Simulation summary

With PBE+D3(BJ), we obtain for neutral Sn on the Se site (Sn_Se) (next to 3 Nb) in NbSnS₂Se₂ (space group #156) (24-atom cell) an average DOS within approximately ±0.4 eV of the Fermi level of 0.407 states/eV per atom.
With DFT-LDA, we obtain for a substitutional Fe impurity at the Al site (Fe_Al) in TaAl₃ (space group #221) (1 in 24) an average DOS within approximately ±0.4 eV of the Fermi level of 0.590 states/eV per atom, a spin polarization near EF of -2.97 %, a total spin moment ms of the cell of 0.549 Bohr magnetons and a largest local magnetic moment (spin contribution) of 0.685 Bohr magnetons.
Calculations on Ge₆SnSi (space group #6) with r2SCAN meta-GGA yield an energy relative to the composition-weighted average of Ge₃Si and Ge₃Sn in their Pmn21 forms of 24.38 meV per atom.
Calculations on the (010) GaAlSe₃ surface (space group #8) (5.7 Å film) with PET-MAD-S 1.6+D3(BJ) (machine-learned potential) yield a surface energy γ of 0.30 J m-2.
Calculations on Sb substituting for Si (site 2 of 2) in CoNiSi2 (space group Pmn21) (under -1.5% of biaxial strain in the (100) plane (on the ordered crystal's own axes), 25% Sb) with DFT-LDA yield an average DOS within approximately ±0.4 eV of the Fermi level of 0.326 states/eV per atom.
Calculations on an atomically thin sheet of MoReS₂Te₂ (space group #8) (1 layer) with PBE+D3(BJ) yield a mean nearest-neighbour distance of 2.489 Å, a thickness between the outermost atoms of 3.942 Å, an a of 3.231 Å and a length of lattice vector b of 5.679 Å.
Calculations on a substitutional N impurity at the O site (N_O) (next to 1 Zr) in Pb₂ZrTiO₆ (space group #107) (1 in 18) with B3LYP yield a computed largest energy gap near the Fermi level of 1.494 eV, a computed HOMO-LUMO gap of 0.000 eV, a total spin moment ms of the cell of 1 Bohr magnetons and a largest local magnetic moment (spin contribution) of 0.643 Bohr magnetons.
With DFT (PBE), we obtain for a neutral Zn vacancy in ZnTe (space group F-43m) (32-atom cell, Zn-rich) an energy of formation of 2.34 eV.
With revTPSS, we obtain for an atomically thin sheet of ZrSn₃Se₈ (space group #164) (1 layer) a valence band maximum below the vacuum level of 6.12 eV.
With DFT (PBEsol), we obtain for Bi substituting for Ge in W2GeSi3 (space group Amm2) (16.7% Bi) an average DOS within approximately ±0.4 eV of the Fermi level of 0.184 states/eV per atom.
With DFT (PBEsol), we obtain for PbAlGaO4 (space group Cc) a heat of formation of -2.13 eV/atom.
Calculations on a substitutional Ti impurity at the La site (Ti_La) in Ba₂LaNbO₆ (space group #12) (1 in 4) with vdW-DF (remark: doubtful: it includes the strain energy of another functional's geometry) yield an energy of substitution of 1.16 eV.